Ti₄CoNi₃ (P-1), P-1 ordering, 38% unlike pairs | r2SCAN meta-GGA | volume 13.4 Å³/atom